Calculated properties

phosphorus occupying nickel sites at a Σ7 (321)/[-111] symmetrical tilt boundary in NiAl with the CsCl structure (3.26 solute atoms per nm²) was studied in PBEsol + Landauer transport (remark: the same calculation in r2SCAN missed its lab check on pure metals' clean boundaries; the solute changed the boundary's structure; may not be converged), where its solute-induced increase in specific grain boundary resistance equals 0.439 fΩ m², its ASR (area-specific resistance) equals 1.15 fΩ m², its R̄ equals 54.6 % and its area-normalized Landauer conductance equals 0.4760 ×10¹⁵ S/m². the Ru-decorated (001) Σ5 twist GB in BCC Mo (substituting for Mo, 2.01 solute atoms per nm²) was studied in LAK + Landauer transport (remark: the same calculation in r2SCAN missed its lab check on pure metals' clean boundaries; may not be converged), where its solute-induced increase in specific grain boundary resistance equals 0.090 fΩ m², its ASR (area-specific resistance) equals 1.28 fΩ m², its R̄ equals 60.5 % and its area-normalized Landauer conductance equals 0.4726 ×10¹⁵ S/m².